Formula & System & Method & Remark & Result \\
\hline
silicon & defect pair of substitutional Ga and substitutional In, total spin moment of 0 μB in the 0 charge state and 1 μB in the -1 charge state & HISS & this method missed its lab check & transition level ε(0/1-) measured from the VBM 0.80 eV; transition level ε(0/1-) measured down from the CBM 0.62 eV \\
single-atom Pt on monolayer h-BN & - & transition-state theory on HSE06//r2SCAN+rVV10 with r2SCAN+rVV10's prefactor & the same calculation in r2SCAN+rVV10 missed its lab check on barriers & jump rate per path along the easiest diffusion direction at 25 °C 3.3 s⁻¹; jump rate per path along the easiest diffusion direction at 100 °C 740 s⁻¹; jump rate per path along the easiest diffusion direction at 250 °C 350000 s⁻¹; jump rate per path along the easiest diffusion direction at 400 °C 1.1e+07 s⁻¹ \\